Zn<sub>3</sub>Mg<sub>2</sub>SSe<sub>4</sub> (Imm2) by HSE → energy of formation -1.10 eV per atom
Sr2Ag6Sn (P-3m1), (10-10) surface, 10.3 Å film by HSE → density of states within about 0.2 eV of the Fermi level 0.388 states/eV per atom
GaAu<sub>5</sub>Sr(100) slab (I-4m2), thickness t = 7.1 Å by r²SCAN → work function 4.46 eV
Ba2IrCuS6 (I4/m) by MACE-MPA-0 (machine-learned potential) → elastic constant C11 100.7 GPa, elastic constant C12 55.93 GPa, elastic constant C13 27.91 GPa, elastic constant C33 72.72 GPa, elastic constant C44 6.97 GPa, highest zone-centre vibration of the computed cell 288.1 cm⁻¹
Sc<sub>4</sub>PSe<sub>2</sub>S (P2/m) by HSE → density of states within about 0.4 eV of the Fermi level 0.360 states/eV per atom
CuAl7 (P4/mmm), neutral Cu-on-Al antisite (site 4 of 4), 32-atom cell, Al-rich by HSE (remark: doubtful: it includes the strain energy of another functional's geometry) → defect formation energy -0.28 eV
D019 Co<sub>3</sub>Mo, substitutional vanadium on the cobalt site, 1/18 substitution by r²SCAN → density of states within about 0.4 eV of the Fermi level 0.728 states/eV per atom, spin polarisation near the Fermi level 0.28 %, net spin moment of the cell 11.51 μB, largest spin moment on one atom 1.065 μB
Co<sub>3</sub>Ru<sub>3</sub>WTi (P4mm), Mo<sub>Ti</sub>, 1/4 substitution by BEEF-vdW → density of states within about 0.4 eV of the Fermi level 1.134 states/eV per atom